Simulation summary

Rb2KScF6 (space group I4/m) by HSE06 with independent particles, at 193 nm => birefringence Δn at 193 nm from the HSE06 band structure (for a photon energy below the direct gap) 0.002, sub-direct-gap refractive index at 193 nm calculated with the HSE06 hybrid functional 1.50